Calculated properties

Al₂CO in P-4m2, neutral O-site vacancy (V(O)), 32-atom cell
functional: DD-RSH-CAM
calculated widest gap near the Fermi level: 2.273 eV
calculated gap between filled and empty levels: 2.273 eV

Nb₂Cs₅S₄Br₉ in Immm, neutral Nb-site vacancy (V(Nb)), 40-atom cell
functional: GGA-PBEsol
remark: doubtful
calculated widest gap near the Fermi level: 0.582 eV

Al₃P₂As in Pm
functional: rev-vdW-DF2
calculated widest gap near the Fermi level: 1.311 eV
calculated gap between filled and empty levels: 1.311 eV

TiTl₃OF₅ in P1
functional: HSE
calculated widest gap near the Fermi level: 4.691 eV
calculated gap between filled and empty levels: 4.691 eV

InAgFr₂Cl₆ in Fm-3m, substitutional Br on the Cl site (Br(Cl)), 1 in 24
functional: HSE
calculated widest gap near the Fermi level: 2.422 eV
calculated gap between filled and empty levels: 2.422 eV

α-RbN₃ in I4/mcm, substitutional Ba on the Rb site (Ba(Rb)), 1 in 8
functional: HSE
calculated widest gap near the Fermi level: 5.005 eV
calculated gap between filled and empty levels: 0.000 eV

NaBGeO₄ in I-4
functional: r²SCAN
calculated widest gap near the Fermi level: 5.299 eV
calculated gap between filled and empty levels: 5.299 eV

RbAg2PS2Se2 in C2, neutral Se-on-S antisite, 32-atom cell
functional: HSE
calculated widest gap near the Fermi level: 1.828 eV
calculated gap between filled and empty levels: 1.828 eV